Calculated properties

compound	system	theory	remark	gallium-71 quadrupolar coupling C_Q [MHz]	asymmetry parameter η of the electric field gradient tensor
amorphous InGaZnO4 of low density (5.53 g/cm³)	Ga atom (bonded to 4 O; 3.95 Å from the defect) at interstitial H (charge -1; as a hydroxyl; nearest metals Ga at 2.4 Å, In at 2.6 Å, In at 2.7 Å, Ga at 2.7 Å and Ga at 2.9 Å)	r2SCAN	such values missed their lab check; a learned potential made the glass; metals trap two of the electrons, and in HSE06 such forms are almost never as stable as charge +1	-19.4	0.23